Simulation summary

r2SCAN gives CdPb3S4 (Pm-3m) (remark: doubtful: the cell and its end members may not have kept one structure) an enthalpy of mixing ΔH_mix from the Fm-3m end members PbS and CdS of 58.33 meV per atom.